## CoCr3Mg2S8 (space group R-3m)
r²SCAN shifted to the HSE06 gap results
refractive index at 589 nm (across c): 2.89
refractive index at 589 nm (along c): 3.00

## C10H14MnN8O2 (space group P-1)
r²SCAN+rVV10 shifted to the HSE06 gap results
refractive index at 589 nm (at 19° from c): 1.56
refractive index at 589 nm (at 41° from a): 1.62
refractive index at 589 nm (at 13° from b): 1.86